[HSE06] atomistic model 3 of SiO2 on the (001) surface of silicon, O atom (bonded to 2 Si at 1.66 Å with an angle of 155°; 1.8 Å from the defect's centre; at the interface) at a Si vacancy (charge +1; spin moment 1 μB; 0.6 Å into the Si from the interface) in a stack (remark: one small model of the interface; includes a wider rearrangement of the stack; atoms move off their sites; not converged with the cell's size): q_O (IAO, ground state) = -0.89 e
[HSE06] dielectric stack of HfO2 on nitrided SiO2 on the (001) surface of silicon, O atom (bonded to 1 Si at 1.62 Å and 1 Hf at 1.97 Å with an angle of 129°; 1.0 Å into the amorphous HfO2 from the SiO2/HfO2 interface nearest the channel's lower face) in a stack (remark: one small model of the interface): q_O (IAO, ground state) = -0.86 e
[HSE06] Al2O3/Al0.25Ga0.75N(0001), O atom (bonded to 3 Al at 1.82 to 1.91 Å; 5.2 Å from the defect's centre; 1.4 Å into the amorphous Al2O3 from the interface at the N face (000-1) of Al0.25Ga0.75N) at an O vacancy (charge +2; 2.9 Å into the amorphous Al2O3 from the interface at the N face (000-1) of Al0.25Ga0.75N) in a stack (remark: one small model of the interface; the glass has partly ordered; includes a wider rearrangement of the stack; atoms move off their sites): q_O (IAO, ground state) = -0.86 e
[HSE06] amorphous HfO2 film on amorphous SiO2, O atom (bonded to 2 Si at 1.57 Å with an angle of 174°; 6.0 Å into the amorphous SiO2 from the interface) in a stack (remark: one small model of the interface): q_O (IAO, ground state) = -0.93 e
[HSE06] Al2O3/cation-terminated In0.5Ga0.5As(001), O atom (bonded to 3 Al at 1.83 to 1.90 Å; 2.6 Å from the defect's centre; 4.1 Å into the amorphous Al2O3 from the interface) at an O vacancy (charge 0; 5.8 Å into the amorphous Al2O3 from the interface) in a stack (remark: one small model of the interface; the alloy is an ordered stand-in): q_O (IAO, ground state) = -0.88 e
[HSE06] amorphous HfO2 film on amorphous Al2O3, O atom (bonded to 3 Al at 1.73 to 1.89 Å; 1.8 Å from the defect's centre; 3.1 Å into the amorphous Al2O3 from the interface) at an O vacancy (charge +2; 1.9 Å into the amorphous Al2O3 from the interface) in a stack (remark: one small model of the interface; includes a wider rearrangement of the stack): q_O (IAO, ground state) = -0.89 e
[HSE06 on HSE06+D3(BJ) geometries] amorphous HfO2 on monolayer MoS2, O atom (bonded to 2 Hf at 1.97 to 1.98 Å with an angle of 133°; 2.2 Å into the amorphous HfO2 from the interface) in a stack (remark: one small model of the interface): q_O (IAO, ground state) = -0.75 e
[HSE06] amorphous Al2O3 film on amorphous InGa3Zn2O8, O atom (bonded to 1 Al at 1.84 Å and 2 Ga at 1.84 to 1.94 Å; 0.5 Å into the amorphous Al2O3 from the interface) in a stack (remark: one small model of the interface): q_O (IAO, ground state) = -0.80 e